Simulation summary

r2SCAN run on anatase TiO2, Mn on the Ti site, spin magnetic moments of 3 and 4 μB in charge states 0 and -1, respectively (remark: such barriers missed their lab check, and real ones can be far lower) finished: classical capture barrier from the configuration-coordinate curves (electron capture at charge 0) = 0.06 eV
HSE06 run on bixbyite In2O3 in Ia-3, Br on O's site, net spin 1 μB at charge +2 and 0 μB at charge +1 (remark: the host also self-traps holes; such barriers missed their lab check, and real ones can be far lower) finished: classical capture barrier from the configuration-coordinate curves (hole capture at charge +1) = 0.11 eV
r2SCAN run on α-Al2O3 in R-3c, Ge on Al's site, net spin 0 μB at charge -1 and 1 μB at charge -2 (remark: one charge is never the lowest (negative U); from an extrapolated curve; such barriers missed their lab check, and real ones can be far lower) finished: classical capture barrier from the configuration-coordinate curves (electron capture at charge -1) = 0.39 eV, Marcus capture barrier (electron capture at charge -1) = 0.36 eV
r2SCAN run on β-Ga2O3 in C2/m, monoclinic, Se on the O site, O site surrounded by 3 Ga atoms averaging 1.91 Å away, m_tot(q = +3) = 1 μB, m_tot(q = +2) = 0 μB (remark: one charge is never the lowest (negative U); such barriers missed their lab check, and real ones can be far lower) finished: classical capture barrier from the configuration-coordinate curves (electron capture at charge +3) = 0.72 eV
HISS run on monoclinic HfO2, Al–Al complex (Al_Hf–Al_Hf), spin-polarized, total moment 1 μB at charge state -1 and 0 μB at charge state -2, not the lowest-energy structure but a metastable one at charge state -1 (remark: one charge is never the lowest (negative U); the host also self-traps holes; from an extrapolated curve; such barriers missed their lab check, and real ones can be far lower) finished: classical capture barrier from the configuration-coordinate curves (hole capture at charge -2) = 0.02 eV
HSE06 run on MgO in Fm-3m, vacancy of Mg, net spin 4 μB at charge +2 and 3 μB at charge +1 (remark: the spin is unsure; the carrier changes its orbital on the way; such barriers missed their lab check, and real ones can be far lower) finished: classical capture barrier from the configuration-coordinate curves (hole capture at charge +1) = 0.23 eV
HSE06 run on 2H-AlN, C on the Al site, spin-polarized, total moment 1 μB at charge state -2 and 0 μB at charge state -3, not the lowest-energy structure but a metastable one at charge state -3 (remark: it has rearranged away from the named sites; one charge is never the lowest (negative U); one vibration describes it poorly; such barriers missed their lab check, and real ones can be far lower) finished: classical capture barrier from the configuration-coordinate curves (electron capture at charge -2) = 0.87 eV, Marcus capture barrier (electron capture at charge -2) = 0.22 eV, Marcus capture barrier (hole capture at charge -3) = 2.05 eV
HSE06 run on monoclinic ZrO2, N on the O site, O site surrounded by 3 Zr atoms averaging 2.09 Å away, m_tot(q = +5) = 0 μB, m_tot(q = +4) = 1 μB (remark: it has rearranged away from the named sites; such barriers missed their lab check, and real ones can be far lower) finished: classical capture barrier from the configuration-coordinate curves (electron capture at charge +5) = 2.28 eV, Marcus capture barrier (electron capture at charge +5) = 1.64 eV
r2SCAN run on zincblende Si0.5Ge0.5, vacancy–B complex (V_Si–B_Si), ordered compound, not a random alloy, M_tot(q = +1) = 0 μB, M_tot(q = 0) = 1 μB (remark: the same atoms are lower as another defect; one charge would lose its carrier to a band; such barriers missed their lab check, and real ones can be far lower) finished: classical capture barrier from the configuration-coordinate curves (hole capture at charge 0) = 0.03 eV, Marcus capture barrier (hole capture at charge 0) = 0.03 eV
HSE06 run on hexagonal La2O3, F on the O site, O site, CN = 6 (La), d_avg = 2.73 Å, M = 1 μB (q = 0), 0 μB (q = -1), metastable at q = -1 (remark: such barriers missed their lab check, and real ones can be far lower) finished: classical capture barrier from the configuration-coordinate curves (electron capture at charge 0) = 0.07 eV
HISS run on wurtzite GaN, Zn–Cd complex (Zn_Ga–Cd_Ga), spin-polarized, total moment 1 μB at charge state -1 and 0 μB at charge state -2, not the lowest-energy structure but a metastable one at charge state -2 (remark: the pair isn't bound at some charges; such barriers missed their lab check, and real ones can be far lower) finished: classical capture barrier from the configuration-coordinate curves (electron capture at charge -1) = 1.19 eV, Marcus capture barrier (electron capture at charge -1) = 1.66 eV, Marcus capture barrier (hole capture at charge -2) = 0.47 eV
r2SCAN run on Si-I, Pt–Al complex (Pt_Si–Al_Si), spin magnetic moments of 0 and 1 μB in charge states +1 and 0, respectively (remark: from an extrapolated curve; such barriers missed their lab check, and real ones can be far lower) finished: classical capture barrier from the configuration-coordinate curves (electron capture at charge +1) = 1.86 eV